Computed values

orthorhombic InSbSe3 (Pnma) was studied in r2SCAN+rVV10, where its magnetic moment per atom equals 0.00 Bohr magnetons per atom.

trigonal CsY2CuTe2Se2 (P3m1) was studied in r2SCAN+rVV10, where its magnetic moment per atom equals 0.00 Bohr magnetons per atom.

Rb3TaTe4 (Pnma) was studied in r2SCAN+rVV10, where its magnetic moment per atom equals 0.00 Bohr magnetons per atom.

Within r2SCAN+rVV10, triclinic K3SnBS5 (P-1) is found to have a magnetic moment per atom of 0.00 Bohr magnetons per atom.

triclinic Y7Cu16BeO32 (P1) was studied in DFT-HSE06 (remark: the magnetic order is undecided), where its magnetic moment per atom equals 0.02 Bohr magnetons per atom.

Within DFT-r2SCAN, cubic Dy5Ga3O12 (Ia-3d) (remark: 4f moments left out) is found to have a magnetic moment per atom of 0.00 Bohr magnetons per atom.

Within DFT-r2SCAN, monoclinic TiB3O6 (C2/m) is found to have a magnetic moment per atom of 0.00 Bohr magnetons per atom.

Within DFT-r2SCAN, orthorhombic Hf3Mo2Si4 (P2_12_12_1) is found to have a magnetic moment per atom of 0.00 Bohr magnetons per atom.

Within DFT-r2SCAN, clinopyroxene MgGeO3 (C2/c) is found to have a magnetic moment per atom of 0.00 Bohr magnetons per atom.

hexagonal Ta3IrAl2 (P6/mmm) was studied in DFT-r2SCAN, where its magnetic moment per atom equals 0.00 Bohr magnetons per atom.

tetragonal Fe5Te4 (I4/m) was studied in DFT-r2SCAN, where its magnetic moment per atom equals 0.00 Bohr magnetons per atom.

Within DFT-r2SCAN, rhombohedral Ca6La14BeSn7O42 (R3) is found to have a magnetic moment per atom of 0.00 Bohr magnetons per atom.

rhombohedral CuMgBe2AlO5 (R3m) was studied in DFT-r2SCAN, where its magnetic moment per atom equals 0.00 Bohr magnetons per atom.

Within DFT-r2SCAN, rhombohedral Zn5InTe6 (R3m) is found to have a magnetic moment per atom of 0.00 Bohr magnetons per atom.

triclinic KNa3Pt4As4S8 (P1) was studied in rev-vdW-DF2, where its magnetic moment per atom equals 0.00 Bohr magnetons per atom.

Within DFT-r2SCAN, trigonal Hf2TaW3 (P-3m1) is found to have a magnetic moment per atom of 0.00 Bohr magnetons per atom.